| formula | functional | volume [Å³ per atom] |
|---|---|---|
| L10 PdFe | r2SCAN | 14 |